Simulation summary

La3SbN2 (Pmmn); derived from G0W0 from HSE06; G₀W₀ quasiparticle gap opening relative to HSE06 0.15 eV
BaPtI6 (C2/c); derived from G0W0 from HSE06; G₀W₀ quasiparticle gap opening relative to HSE06 0.72 eV
Ca3AlN3 (P21/c); derived from G0W0 from HSE06; G₀W₀ quasiparticle gap opening relative to HSE06 0.51 eV
HgGa2Se3 (P21/m); derived from G0W0 from HSE06; G₀W₀ quasiparticle gap opening relative to HSE06 0.84 eV